* Br4Cl3F in Amm2: r2SCAN+rVV10 net spin moment 0.00 Bohr magnetons per atom